With transition-state theory on optB88-vdW//r2SCAN+rVV10, we obtain for tetrakis(dimethylamido)hafnium adsorbed on a full inhibitor layer of butyltrihydroxysilane (bound by Si(nBu)(OH)3 + H* → SiC4H11O2* + H2O; 2.8 per nm²), less one molecule per cell, on a-SiO2 with a surface OH coverage of 4.1 per nm² (1.45 nm² slab cell, gas phase at 10 Pa) (remark: not checked against measurements; a better pose may have been missed; one patch of a glass that a learned potential made; the slab has a lower form; with estimated vibrations) a log10 of the equilibrium fractional coverage of the molecular (non-dissociated) precursor state at 250 °C, ignoring its reactions of -7.2.